We ran DFT-r2SCAN on RuNa₄H₆ (R3̄c) (T/K = 300) and found that its lattice contribution to the thermal conductivity along a within one grain of size 100 nm is 2.3 W/m·K, its lattice thermal conductivity along the b axis within a single 100 nm grain is 2.3 W/m·K and its κ_L ∥ c (within one 100 nm grain) is 2.9 W/m·K.
We ran DFT-r2SCAN on Ca2GeO4 (Pnma) and found that its max. polar LO freq. is 810 cm^-1.
We ran DFT-r2SCAN on Dy3S2Cl5 (Pnma) and found that its average Dy vibrational frequency ω_av is 104 cm^-1, its average S vibrational frequency ω_av is 254 cm^-1 and its average Cl vibrational frequency ω_av is 167 cm^-1.
When PbK₄F₆ (R3̄c) is calculated with DFT-r2SCAN, the pressure derivative of the highest mode frequency is 9.7 cm-1/GPa, the Grüneisen constant of the highest-frequency vibration is 0.67, the lowest mode Grüneisen parameter γ_i, excluding modes below 50 cm-1 is 0.4 and the bulk modulus is 25 GPa.
When InTe₂Se (P2₁/m) (T/K = 300) is calculated with r²SCAN+rVV10, the median speed of heat-carrying phonons along the highest-κ direction is 1.3 km s⁻¹ and the median τ_ph (heat carriers, highest-κ direction) is 3.1 ps.
When MgAs₄ (P4₁2₁2) (T/K = 600) is calculated with DFT-r2SCAN, the frequency below which phonons contribute 50% of κ_L is 43 cm^-1 and the frequency below which phonons contribute 90% of κ_L is 76 cm^-1.
We ran DFT-r2SCAN on wurtzite-derived BeSiN₂ and found that its vibrational free energy at 50 K is 118 meV/atom, its vibrational free energy at 100 K is 117 meV/atom, its vibrational free energy at 200 K is 116 meV/atom, its vibrational free energy at 298 K is 111 meV/atom, its vibrational free energy at 600 K is 69 meV/atom and its vibrational free energy at 1000 K is -34 meV/atom.
We ran DFT-r2SCAN on barylite (Be₂BaSi₂O₇) (Pnma) (T/K = 600) and found that its wavenumber below which modes carry 50% of the heat in a polycrystal with 100 nm grains is 185 cm^-1 and its wavenumber below which modes carry 90% of the heat in a polycrystal with 100 nm grains is 564 cm^-1.